Calculated properties

## FeRe<sub>7</sub> (Fm-3m), with the lattice vectors of Mn<sub>7</sub>Fe
MACE-MPA-0 (machine-learned potential) results
polycrystalline longitudinal sound velocity: 7.670 km/s
transverse acoustic velocity v<sub>T</sub> in polycrystalline form: 3.617 km/s
Debye temperature from elastic constants: 543.5 K

## BaB<sub>6</sub> (Pm-3m)
DFT-r2SCAN results
polycrystalline longitudinal sound velocity: 8.802 km/s
transverse acoustic velocity v<sub>T</sub> in polycrystalline form: 5.670 km/s
Debye temperature from elastic constants: 830.7 K
experimental value: Debye temperature 824 K

## CoOsBa<sub>2</sub>O<sub>6</sub> (Fm-3m)
MACE-MPA-0 (machine-learned potential) results
remark: not the ground state
polycrystalline longitudinal sound velocity: 4.699 km/s
transverse acoustic velocity v<sub>T</sub> in polycrystalline form: 2.437 km/s
Debye temperature from elastic constants: 338.1 K

## Cu<sub>3</sub>AsSe<sub>4</sub> (P-43m)
PET-OMat-S (machine-learned potential) results
polycrystalline longitudinal sound velocity: 3.968 km/s
transverse acoustic velocity v<sub>T</sub> in polycrystalline form: 1.731 km/s
Debye temperature from elastic constants: 207.3 K
experimental value: Cu3AsSe4 (I-42m): longitudinal speed of sound 3.5 km/s (298 K, ultrasound), transverse speed of sound 2.1 km/s (298 K, ultrasound); Cu3AsSe4 (sphalerite, F-43m): Debye temperature 169 K

## SrNbSe3 (Pm-3m)
MACE-MPA-0 (machine-learned potential) results
polycrystalline longitudinal sound velocity: 4.299 km/s
transverse acoustic velocity v<sub>T</sub> in polycrystalline form: 1.989 km/s
Debye temperature from elastic constants: 224.5 K

## BiScBa<sub>2</sub>O<sub>6</sub> (Fm-3m)
MACE-MPA-0 (machine-learned potential) results
polycrystalline longitudinal sound velocity: 5.628 km/s
transverse acoustic velocity v<sub>T</sub> in polycrystalline form: 3.300 km/s
Debye temperature from elastic constants: 438.8 K

## Pt<sub>7</sub>Nb (Fm-3m)
GFN1-xTB (tight binding) results
polycrystalline longitudinal sound velocity: 3.349 km/s
transverse acoustic velocity v<sub>T</sub> in polycrystalline form: 0.979 km/s
Debye temperature from elastic constants: 129.0 K

## RhCuRb<sub>2</sub>F<sub>6</sub> (Fm-3m)
PET-MAD-S 1.6+D3(BJ) (machine-learned potential) results
polycrystalline longitudinal sound velocity: 4.310 km/s
transverse acoustic velocity v<sub>T</sub> in polycrystalline form: 1.835 km/s
Debye temperature from elastic constants: 255.1 K

## MoLi<sub>2</sub>S<sub>4</sub> (Fd-3m)
PET-OMAD-S (machine-learned potential) results
polycrystalline longitudinal sound velocity: 4.711 km/s
transverse acoustic velocity v<sub>T</sub> in polycrystalline form: 2.480 km/s
Debye temperature from elastic constants: 307.4 K

## Au<sub>7</sub>Fe (Fm-3m)
MACE-MPA-0 (machine-learned potential) results
polycrystalline longitudinal sound velocity: 2.987 km/s
transverse acoustic velocity v<sub>T</sub> in polycrystalline form: 1.085 km/s
Debye temperature from elastic constants: 141.0 K

## Pd<sub>3</sub>Ir (Pm-3m), with the lattice vectors of IrRh<sub>3</sub>
PET-OMat-S (machine-learned potential) results
polycrystalline longitudinal sound velocity: 5.227 km/s
transverse acoustic velocity v<sub>T</sub> in polycrystalline form: 2.586 km/s
Debye temperature from elastic constants: 357.4 K

## BiAgSrBa (F-43m)
AM05 results
polycrystalline longitudinal sound velocity: 3.050 km/s
transverse acoustic velocity v<sub>T</sub> in polycrystalline form: 1.792 km/s
Debye temperature from elastic constants: 182.3 K

## Co2NiIrAl4 (Pmm2)
DFT-PBEsol results
polycrystalline longitudinal sound velocity: 5.831 km/s
transverse acoustic velocity v<sub>T</sub> in polycrystalline form: 2.746 km/s
Debye temperature from elastic constants: 401.7 K

## NbWMn2 (Pm-3m)
DFT-PBEsol results
polycrystalline longitudinal sound velocity: 5.756 km/s
transverse acoustic velocity v<sub>T</sub> in polycrystalline form: 2.756 km/s
Debye temperature from elastic constants: 388.3 K

## PbPt<sub>7</sub> (Fm-3m)
PET-OMAD-S (machine-learned potential) results
polycrystalline longitudinal sound velocity: 3.636 km/s
transverse acoustic velocity v<sub>T</sub> in polycrystalline form: 1.460 km/s
Debye temperature from elastic constants: 195.9 K

## Rh<sub>7</sub>Au (Fm-3m)
GFN1-xTB (tight binding) results
polycrystalline longitudinal sound velocity: 4.406 km/s
transverse acoustic velocity v<sub>T</sub> in polycrystalline form: 2.013 km/s
Debye temperature from elastic constants: 275.8 K

## Al<sub>2</sub>NiCr (P4/mmm)
DFT-PBEsol results
polycrystalline longitudinal sound velocity: 6.837 km/s
transverse acoustic velocity v<sub>T</sub> in polycrystalline form: 3.808 km/s
Debye temperature from elastic constants: 544.2 K

## Ni<sub>4</sub>CoHf (F-43m)
PET-OMat-S (machine-learned potential) results
polycrystalline longitudinal sound velocity: 5.361 km/s
transverse acoustic velocity v<sub>T</sub> in polycrystalline form: 2.908 km/s
Debye temperature from elastic constants: 417.3 K

## Ca6Al2O (Fm-3m)
SevenNet-l3i5 (machine-learned potential) results
polycrystalline longitudinal sound velocity: 4.883 km/s
transverse acoustic velocity v<sub>T</sub> in polycrystalline form: 2.630 km/s
Debye temperature from elastic constants: 294.5 K

## SnMg<sub>6</sub>O<sub>8</sub> (Fm-3m)
MACE-MPA-0 (machine-learned potential) results
polycrystalline longitudinal sound velocity: 7.686 km/s
transverse acoustic velocity v<sub>T</sub> in polycrystalline form: 4.515 km/s
Debye temperature from elastic constants: 672.8 K

## LiRu<sub>2</sub>Nb (Fm-3m)
PET-OMat-S (machine-learned potential) results
polycrystalline longitudinal sound velocity: 5.419 km/s
transverse acoustic velocity v<sub>T</sub> in polycrystalline form: 2.541 km/s
Debye temperature from elastic constants: 350.6 K

## Cd<sub>8</sub>IrCu<sub>3</sub> (Pm-3m), with the lattice vectors of Cu<sub>3</sub>IrIn<sub>8</sub>
PET-OMat-S (machine-learned potential) results
polycrystalline longitudinal sound velocity: 3.100 km/s
transverse acoustic velocity v<sub>T</sub> in polycrystalline form: 1.381 km/s
Debye temperature from elastic constants: 166.2 K

## MnFeZn4 (Immm)
DFT-PBEsol results
polycrystalline longitudinal sound velocity: 5.197 km/s
transverse acoustic velocity v<sub>T</sub> in polycrystalline form: 2.918 km/s
Debye temperature from elastic constants: 412.0 K

## PbIr<sub>7</sub> (Fm-3m)
PET-OMAD-S (machine-learned potential) results
polycrystalline longitudinal sound velocity: 5.202 km/s
transverse acoustic velocity v<sub>T</sub> in polycrystalline form: 2.875 km/s
Debye temperature from elastic constants: 387.3 K

## NiV<sub>3</sub>N (Pm-3m), with the lattice vectors of V<sub>3</sub>PtN
MACE-MPA-0 (machine-learned potential) results
polycrystalline longitudinal sound velocity: 6.947 km/s
transverse acoustic velocity v<sub>T</sub> in polycrystalline form: 3.643 km/s
Debye temperature from elastic constants: 528.0 K

## InCu<sub>4</sub>Li (F-43m)
PET-OMat-S (machine-learned potential) results
polycrystalline longitudinal sound velocity: 4.160 km/s
transverse acoustic velocity v<sub>T</sub> in polycrystalline form: 2.031 km/s
Debye temperature from elastic constants: 280.0 K

## L12 SnPd<sub>3</sub> (Pm-3m)
DFT (LDA) results
polycrystalline longitudinal sound velocity: 4.916 km/s
transverse acoustic velocity v<sub>T</sub> in polycrystalline form: 2.423 km/s
Debye temperature from elastic constants: 326.4 K

## AgRh<sub>7</sub> (Fm-3m)
PET-OMat-S (machine-learned potential) results
polycrystalline longitudinal sound velocity: 5.508 km/s
transverse acoustic velocity v<sub>T</sub> in polycrystalline form: 3.076 km/s
Debye temperature from elastic constants: 418.9 K

## FeAlPb (I4mm)
DFT-PBEsol results
remark: doubtful: two programs disagree under PBEsol
polycrystalline longitudinal sound velocity: 2.586 km/s
transverse acoustic velocity v<sub>T</sub> in polycrystalline form: 1.520 km/s
Debye temperature from elastic constants: 194.0 K

## GaFeTi (I4mm)
DFT-PBEsol results
polycrystalline longitudinal sound velocity: 5.914 km/s
transverse acoustic velocity v<sub>T</sub> in polycrystalline form: 3.094 km/s
Debye temperature from elastic constants: 435.6 K

## Mg3Pd3P4 (P-43m)
MACE-MPA-0 (machine-learned potential) results
polycrystalline longitudinal sound velocity: 5.176 km/s
transverse acoustic velocity v<sub>T</sub> in polycrystalline form: 2.315 km/s
Debye temperature from elastic constants: 289.4 K

## Ir<sub>2</sub>RuCr (P4/mmm)
DFT-PBEsol results
polycrystalline longitudinal sound velocity: 6.164 km/s
transverse acoustic velocity v<sub>T</sub> in polycrystalline form: 3.653 km/s
Debye temperature from elastic constants: 508.5 K